DFT results

Compound, Space group, System, Theory, Remark, EA [eV], experiment
vacancy-ordered double perovskite Rb2SnBr6, Fm-3m, "(111) surface, 18.4 Å film", WC, -, 4.87, -
zinc-blende cuprous chloride, -, "(110) facet, 3.8 Å film", DFT-PBE, -, 3.35, -
MgSn3O4, Amm2, "freestanding sheet, 2 layers", RPBE+D3, doubtful, 3.37, -
SnGe3I8, R-3m, "freestanding sheet, 3 layers", DFT (LDA), -, 3.98, -
corundum-type indium(III) oxide, R-3c, "(0001) facet, 4.9 Å film", PBE+D3, -, 4.37, In2O3 (Ia-3): electron affinity 4.5 eV
GeSiO4, P21, "(100) facet, 13.2 Å film", HSE06@PBE, -, 5.37, -
HfSiO4 (hafnium orthosilicate), I41/amd, "(110) facet, 7.0 Å film", PBE0@PBE, -, 2.67, -
Sn4S5Se3, Pm, "freestanding sheet, 2 layers", DFT-HSE06, doubtful, 4.98, -
rutile (titania), -, "(110) facet, 6.5 Å film", PBE0+D3(BJ)-ATM, -, 4.19, "TiO2 (rutile, P42/mnm): electron affinity 4 eV (single crystal, derived from Au barrier height, assuming effective mass 9 m0, Au Schottky barrier)"
trigonal tellurium, -, "(0001) facet, 6.0 Å film", DFT (LDA), -, 5.07, Te (P3121): electron affinity 4.6 eV
Na3AsS4 (sodium thioarsenate), P-421c, "(001) facet, 7.2 Å film", DFT-PBEsol, -, 4.07, -
InGaSSe, R3m, "freestanding sheet, 2 layers", PBE0@PBE, doubtful, 4.04, -
stishovite (silicon dioxide), P42/mnm, "(110) facet, 5.9 Å film", DFT-PBE, -, 3.80, "SiO2 (amorphous): electron affinity 0.9 eV (300 K, approximate)"
Co2SbAsS2, P21, "(001) facet, 5.7 Å film", DFT-PBE, -, 4.43, -
MgGeN2 (magnesium germanium nitride), P3m1, "(11-20) facet, 6.5 Å film", DFT-PBE, -, 4.03, -
WO2F2, Cmcm, "sheet, 2 layers", rev-vdW-DF2, -, 6.57, -
chalcopyrite copper gallium selenide, -, "(110) facet, 7.9 Å film", DFT-PBE, -, 4.00, CuGaSe2 (I-42d): electron affinity 4 eV
Pd2PtSeS5, -, freestanding sheet, DFT-HSE06, doubtful, 4.88, -
ferroelectric orthorhombic hafnia, -, "(100) facet, 5.3 Å film", HSE06@PBE, -, 2.63, HfO2 (phase not stated): electron affinity 2.5 eV
YbTe (ytterbium monotelluride), -, "(001) slab, about 12 Å thick, with Pb for the outermost Yb", DFT-PBEsol, 4f levels left out, 3.61, -
B1 cadmium(II) oxide, -, "(001) facet, 7.1 Å film", DFT-HSE06, -, 4.60, -
SrBiS2F, P4/nmm, "freestanding sheet, 1 layer", rev-vdW-DF2, -, 4.56, -
hexagonal rubidium antimonide, -, "(0001) facet, 16.7 Å film", HSE06@PBE, -, 1.73, Rb3Sb (cubic): electron affinity 1.2 eV (p-type photocathode)
GaAl2PAs2, Imm2, "(010) facet, 12.0 Å film", DFT-PBE, -, 4.12, -
ScInN2, P4/mmm, "(110) facet, 9.2 Å film", DFT-HSE06, -, 3.51, -
1T-platinum diselenide, P-3m1, "freestanding sheet, 2 layers", DFT-PBE, -, 4.58, -
tetragonal SiS2, I-42d, "(110) surface, 17.1 Å film", PBE0@PBE, -, 3.64, -
3R-molybdenum disulphide, R3m, "freestanding sheet, 2 layers", PBE+D3(BJ), doubtful, 4.15, MoS2 (P63/mmc): electron affinity 4 eV
rutile-type magnesium hydride, -, "(001) facet, 15.0 Å film", PBE+D3, -, 1.87, -
antifluorite rubidium sulphide, Fm-3m, "(111) facet, 18.1 Å film", PBE+D3, -, 1.10, -
Bi4Sb2Te9, C2/m, "freestanding sheet, 1 layer", r2SCAN+rVV10, -, 4.33, -
rock-salt potassium hydride, -, "(001) facet, 11.2 Å film", DFT-PBEsol, "doubtful: the cell, or its vacuum, may be too small for this result", 0.71, -